Cu₂HfP₂ (P-3m1, trigonal), under an applied pressure of 4 GPa by HSE -> calculated band gap Eg 0.00 eV